Task: estimate the EAM (force field) result for Ni4PdPt3 intermetallic (space group I4/mmm) (remark: without LO-TO splitting).
Answer: highest phonon wavenumber at q = 0 (without LO–TO splitting) 266 1/cm

Q: What does r²SCAN give for Hf2Ti2CN3 (space group P-3m1)?
A: The formation energy is -1.53 eV per atom.

Task: estimate the HSE12s+SOC result for L10 VPt (under biaxial strain of +2% in the (001) plane, other dimensions fixed) (remark: without LO-TO splitting).
Answer: highest phonon wavenumber at q = 0 (without LO–TO splitting) 232 1/cm

Q: What does GGA-PBEsol give for ordered Ga0.2Al0.8As0.8Sb0.2 (space group I-4m2)?
A: The direction-averaged hole mass mh (harmonic mean) is 0.191 mₑ, the G_Hill is 37.22 GPa, the Young's modulus (Voigt–Reuss–Hill average) is 94.23 GPa, the elastic tensor component C11 is 124.5 GPa and the elastic tensor component C12 is 27.04 GPa.